crystal; system; functional; remark; result
gaseous V(OOH)Cl3; -; ωB97M-V//ωB97X-D3(BJ); -; multiplicity of the electronic ground state 2
gaseous Ru(CO)(tBu-dad); name: carbonyl(1,4-di-tert-butyl-1,4-diazabutadiene)ruthenium; ωB97M-V//ωB97X-D3(BJ); a ground state's spin is unsure; 2S+1 (ground state) 1